Simulation summary

Within r²SCAN, cubic ZnNb₆Te (Pm3̄) is found to have a logarithmic mean energy of the phonons that couple in r2SCAN of 16.2 meV, a London penetration depth without defects in r2SCAN of 83 nm, a coherence length without defects in r2SCAN of 15 nm, a spread of the superconducting gap over the Fermi surface in r2SCAN of 33 % and a product of λ and the phonons' mean square energy in r2SCAN of 326 meV².

Within r²SCAN, hexagonal CdAuLa (P6̄2m) is found to have a logarithmic mean energy of the phonons that couple in r2SCAN of 8.8 meV, a London penetration depth without defects in r2SCAN of 67 nm, a coherence length without defects in r2SCAN of 275 nm, a spread of the superconducting gap over the Fermi surface in r2SCAN of 31 %, a product of λ and the phonons' mean square energy in r2SCAN of 59 meV² and a thermodynamic critical field at 0 K of 14 mT.

tetragonal PdTh₂C₂ (I4/mmm) was studied in r²SCAN, where its logarithmic mean energy of the phonons that couple in r2SCAN equals 30.9 meV and its product of λ and the phonons' mean square energy in r2SCAN equals 415 meV².

Within r²SCAN, orthorhombic Be₂Zr₂SiB (Pmmn) is found to have a logarithmic mean energy of the phonons that couple in r2SCAN of 32.6 meV and a product of λ and the phonons' mean square energy in r2SCAN of 522 meV².

orthorhombic MoNb₂Ge (Ama2) was studied in r²SCAN, where its logarithmic mean energy of the phonons that couple in r2SCAN equals 20.3 meV, its London penetration depth without defects in r2SCAN equals 110 nm, its coherence length without defects in r2SCAN equals 216 nm, its spread of the superconducting gap over the Fermi surface in r2SCAN equals 47 % and its product of λ and the phonons' mean square energy in r2SCAN equals 230 meV².

Within r²SCAN, Zr4Ni3AuPb4 (P-43m) is found to have a logarithmic mean energy of the phonons that couple in r2SCAN of 16.7 meV and a product of λ and the phonons' mean square energy of 55 meV².

tetragonal Be₂CuPt (I4/mmm) was studied in r²SCAN, where its logarithmic mean energy of the phonons that couple in r2SCAN equals 14.7 meV, its London penetration depth without defects in r2SCAN equals 33 nm, its coherence length without defects in r2SCAN equals 457 nm, its spread of the superconducting gap over the Fermi surface in r2SCAN equals 46 % and its product of λ and the phonons' mean square energy in r2SCAN equals 412 meV².

Within r²SCAN, cubic ZnRu₂Nb (Fm3̄m) is found to have a logarithmic mean energy of the phonons that couple in r2SCAN of 18.1 meV, a London penetration depth without defects in r2SCAN of 48 nm, a coherence length without defects in r2SCAN of 296 nm, a spread of the superconducting gap over the Fermi surface in r2SCAN of 83 % and a product of λ and the phonons' mean square energy in r2SCAN of 199 meV².

cubic HgCu₂Ti (Fm3̄m) was studied in r²SCAN, where its logarithmic mean energy of the phonons that couple in r2SCAN equals 7.4 meV, its product of λ and the phonons' mean square energy in r2SCAN equals 73 meV² and its thermodynamic critical field at 0 K equals 0 mT.

tetragonal Ir₂NaSi₂ (I4/mmm) was studied in r²SCAN, where its logarithmic mean energy of the phonons that couple in r2SCAN equals 17.3 meV, its London penetration depth without defects in r2SCAN equals 56 nm, its coherence length without defects in r2SCAN equals 841 nm and its product of λ and the phonons' mean square energy in r2SCAN equals 334 meV².

La2Pt (Pnma) was studied in r²SCAN, where its logarithmic mean energy of the phonons that couple in r2SCAN equals 6.2 meV, its London penetration depth without defects in r2SCAN equals 95 nm, its coherence length without defects in r2SCAN equals 58 nm, its spread of the superconducting gap over the Fermi surface in r2SCAN equals 22 % and its product of λ and the phonons' mean square energy in r2SCAN equals 60 meV².

Within r²SCAN, tetragonal Pb₄KS₅ (I4/m) is found to have a logarithmic mean energy of the phonons that couple in r2SCAN of 10.3 meV, a London penetration depth without defects in r2SCAN of 118 nm, a coherence length without defects in r2SCAN of 42 nm, a spread of the superconducting gap over the Fermi surface in r2SCAN of 35 % and a product of λ and the phonons' mean square energy in r2SCAN of 164 meV².